DFT results

## rhombohedral BaSrSe₂O₈ (R3̄, #148)
DFT-HSE06 results
elastic constant C13: 30.01 GPa
elastic constant C33: 45.02 GPa
elastic constant C44: 28.34 GPa
Poisson's ratio (Hill): 0.308
polycrystalline longitudinal elastic wave velocity v_l: 3.809 km/s
isotropic aggregate V_S: 2.008 km/s

## tetragonal MgIrGa (I4mm, #107)
HISS results
bulk modulus: 129 GPa

## CsTlPb2Cl6 (R3)
TASK results
calculated direct band gap: 4.196 eV

## SrCaO2 (R-3m)
rigid-ion Morse (force field) results
lowest optical phonon frequency at Γ (imaginary shown as negative): 162.3 cm^-1

## W2GaC (P63/mmc), at 4.5 GPa
DFT-HSE06 results
mean atomic volume: 12.9 A^3/atom

## tetragonal CaRuSn (P4/nmm, #129)
DFT-r2SCAN results
formation energy from the elements: -0.45 eV/atom

## trigonal AlSCl (P3m1, #156), +0.5% strain applied along the [11̄00] axis
HSE06+BSE results
electron–hole binding energy of the lowest direct excitonic state: 0.452 eV
lowest dipole-allowed exciton energy: 4.629 eV
refractive index at 589 nm including excitonic effects: 2.080

## orthorhombic W₃Mn (Cmmm, #65)
HISS results
remark: doubtful; without LO-TO splitting
highest-frequency Γ mode without LO–TO splitting: 252 cm^-1

## cubic Mg₂HgGe (Fm3̄m, #225)
SOGGA11-X results
mean atomic volume: 20.5 A^3/atom

## rhombohedral Ca₂BiNbO₆ (R3̄, #148)
DFT-PBEsol results
elastic constant C13: 77.56 GPa
elastic constant C33: 177.7 GPa
elastic constant C44: 59.82 GPa
Poisson's ratio (Hill): 0.297
polycrystalline longitudinal elastic wave velocity v_l: 6.124 km/s
isotropic aggregate V_S: 3.291 km/s

## trigonal SnSi₇ (P3m1, #156)
GFN1-xTB (tight binding) results
mean atomic volume: 23.0 A^3/atom

## hexagonal BaCuSb (P6̄m2, #187)
vdW-DF2 results
remark: without LO-TO splitting
highest-frequency Γ mode without LO–TO splitting: 134 cm^-1